Simulation summary

formula	symmetry	case	theory	remark	result
ordered Cd₀.₅Hg₀.₅S₀.₅Te₀.₂₅Se₀.₂₅	Pm, no. 6	+1.6% uniaxial strain along [001]	MACE-MPA-0+D3(BJ) (machine-learned potential)	-	V/N 28.9 Å^3/atom
Hf₂Ti₂AlN₃	P-3m1, no. 164	-0.75% biaxial strain in the (0001) plane	DFT-PBEsol	-	ε⊥ (normal to the (0001) plane) 0.515 %
Be5S4Se	I-4m2	-	DFT-PBEsol	without LO-TO splitting	highest optical phonon frequency at Γ 654 cm⁻¹
CsVS₂O₆	Cc, no. 9	-	DFT-r2SCAN	-	maximum atom-resolved spin moment 1.860 μB